| Compound | Case | Functional | Remark | Hole conductivity effective mass [m_0] | ħω_p [eV] |
|---|---|---|---|---|---|
| GaP (space group F-43m) doped with Zn to 1.5×10²¹ cm⁻³ (6.25% substitution of Ga) | regularly spaced neutral dopants, constrained to the pristine r2SCAN cell, no SO coupling | r²SCAN | the same calculation in HSE06 missed its lab check | 0.490 | 2.08 |